Simulation summary

compound & space group & case & method & density of states within about 0.4 eV of the Fermi energy [states/eV per atom] \\
\hline
Al$_{5}$InSrBa$_{4}$ & P$\bar{6}$m2 & K substituting for Ba (KBa) (14-fold site), 1 in every 12 substituted & optB88-vdW & 0.647 \\
Al$_{9}$NbTi$_{2}$ & I4/mmm & neutral Al on the Nb site (AlNb), calculated in a cell of 48 atoms & r²SCAN & 0.307 \\